First-principles data

Pb2Bi2S3Po2 [P-3m1], Se substituting for Po, 1 in 8
functional: HSE06
calculated widest gap near the Fermi level: 0.630 eV
calculated gap between filled and empty levels: 0.630 eV

intermetallic SrIrZn₂ [R3m], Ir-site Pt (PtIr), 1 out of 8
functional: PBEsol
lattice constant a: 4.340 Å
lattice constant c: 15.90 Å
mean distance from the doped site to its 6 nearest neighbours: 2.584 Å
change in volume per atom: 0.330 %

scandium telluride (Sc₂Te) [C2/m], (100) surface, slab thickness = 15.0 Å
functional: PBEsol
mean distance to the nearest neighbour: 2.923 Å
distance between the film's outermost nuclei: 12.78 Å
shortest distance between two atoms: 2.866 Å

intermetallic MgIr₂In [P4/mmm], neutral Ir-on-In antisite (IrIn), supercell size: 32 atoms
functional: PBEsol
density of states within about 0.4 eV of the Fermi level: 0.466 states/eV per atom

ScNbSi [P4/nmm], (100) surface, 5.8 Å film
functional: optB86b-vdW
remark: doubtful
density of states within about 0.2 eV of the Fermi level: 1.257 states/eV per atom

ordered Mg₂Sn₀.₅Si₀.₅O₄ [C2/m], neutral Si self-interstitial (Siᵢ), 28-atom supercell, elemental reference states
functional: SCAN
remark: doubtful: it includes the strain energy of another functional's geometry
formation energy: 4.57 eV

CaAgTaS4 [Cmcm], Na substituting for Ca, 1 in 4
functional: PBEsol
substitution energy: 3.04 eV

SrPtGa [P-6m2], Si substituting for Ga, 1 in 8
functional: MACE-MPA-0 (machine-learned potential)
substitution energy: -0.18 eV

Mo3B2 [P4/mbm], Sc substituting for Mo (6-fold site), 1 in 18
functional: r2SCAN
density of states within about 0.4 eV of the Fermi level: 0.461 states/eV per atom

Ga₂Se₂Te [Cc], neutral Te-on-Ga antisite (TeGa) (next to 3 Se and 1 Te), 40-atom supercell, elemental reference states
functional: r2SCAN
remark: doubtful: it includes the strain energy of another functional's geometry
formation energy: 2.92 eV

lanthanum copper tin antimonide (LaCu₂SnSb) [Cmme]
functional: HSE06
density of states within about 0.4 eV of the Fermi level: 0.129 states/eV per atom

intermetallic Mg₃Ga, thin film exposing the (111) face, ~12 Å thick, outermost Ga replaced by Al
functional: HSE06
calculated band gap: 0.00 eV

titanium vanadium silicide (Ti₂VSi₃) [Amm2], neutral Si-on-Ti antisite (Si_Ti) (site 1 of 2), supercell size: 36 atoms
functional: HSE06
density of states within about 0.4 eV of the Fermi level: 0.357 states/eV per atom

graţianite (MnBi₂S₄), neutral vacancy on the Bi sublattice (VBi) (6-fold site), 28-atom supercell, elemental reference states
functional: r2SCAN+rVV10
remark: not the ground state; doubtful: it includes the strain energy of another functional's geometry
formation energy: 2.67 eV

K3TaSeTe3 [R3m]
functional: LDA
calculated widest gap near the Fermi level: 1.281 eV
calculated gap between filled and empty levels: 1.281 eV

ordered Al₁.₅Ga₀.₅S₃ [Cm]
functional: vdW-DF2
formation energy: -1.20 eV/atom

intermetallic Hf₃Pb [Pm-3m]
functional: PET-OMat-S (machine-learned potential)
volume: 22.4 Å³/atom

zinc tantalum niobium nitride (ZnTaNbN₄) [Imma]
functional: r2SCAN
remark: doubtful: the cell and its end members may not have kept one structure
energy of mixing from ZnTa2N4 and ZnNb2N4 in the Fd-3m structure: 0.868 meV/atom

Pb₄Sn₃S₄Se₃ [Cm], Se-site P (PSe) (site 1 of 3), 1 out of 9
functional: PET-MAD-S 1.6 (machine-learned potential)
substitution energy: 1.11 eV

intermetallic ScPtIn₂ [C2/m], neutral Pt-on-In antisite (PtIn) (4-fold site), 32-atom supercell, elemental reference states
functional: HSE06
remark: doubtful: it includes the strain energy of another functional's geometry
formation energy: -0.65 eV

LaBiO₂Te(100) surface [I4mm], slab thickness = 6.1 Å
functional: HSE06
calculated band gap: 0.71 eV

intermetallic ScAu₄Zn₂Al [R-3m], neutral Al-on-Sc antisite (AlSc), 32-atom supercell, elemental reference states
functional: PBEsol
formation energy: 1.58 eV

ytterbium nickel carbide (YbNiC₂) [Amm2]
functional: r2SCAN
remark: 4f moments left out
magnetic moment: 0.00 μB/atom

Cs₃Ag₂Cl₃Br₂(100) surface [I4/mmm], slab thickness = 10.2 Å
functional: PBEsol
surface energy: 0.14 J/m2

Au3InSb2 [I4/mmm], (001) surface, 8.6 Å film
functional: LDA
work function: 4.88 eV

ordered Hf₀.₇₅Ti₀.₂₅Se₁.₅Te₀.₅ [P2/m], Se-site Sb (SbSe) (next to 3 Hf), 1 out of 24
functional: r2SCAN+D3(BJ)
lattice constant a: 6.472 Å
lattice constant b: 3.753 Å
lattice constant c: 12.74 Å
mean distance from the doped site to its 3 nearest neighbours: 2.882 Å
change in volume per atom: 0.001 %

strontium lead selenide (SrPbSe₂) [P4/mmm], Pb-site In (InPb), 1 out of 8
functional: r2SCAN
remark: doubtful
net spin moment of the cell: 0.500 μB
largest spin moment on one atom: 0.135 μB

Ca₂Bi₂Te₃SeBr₂ [Cm]
functional: PET-OMat-S+D3(BJ) (machine-learned potential)
highest zone-centre vibration of the computed cell: 209.7 cm⁻¹
energy of mixing from CaBiSe2Br and CaBiTe2Br in the C2/m structure: 2.311 meV/atom

TlCO₂H, thin film exposing the (001) face, ~9 Å thick
functional: HISS
calculated band gap: 4.46 eV

beryllium copper chloride (BeCu₂Cl₄) [I-42m], neutral vacancy on the Be sublattice (VBe), supercell size: 35 atoms
functional: HSE06
calculated widest gap near the Fermi level: 3.487 eV
calculated gap between filled and empty levels: 0.287 eV
net spin moment of the cell: 2 μB
largest spin moment on one atom: 0.188 μB

Cu3SbSe4 [I-42m], V substituting for Sb, 1 in 4
functional: r2SCAN
density of states within about 0.4 eV of the Fermi level: 0.362 states/eV per atom

lanthanum chromium arsenide (LaCrAs₂) [R-3m], (11-20) surface, slab thickness = 8.0 Å
functional: GAM
density of states within about 0.2 eV of the Fermi level: 0.488 states/eV per atom
spin polarisation near the Fermi level: 31.30 %
largest spin moment on one atom: 3.553 μB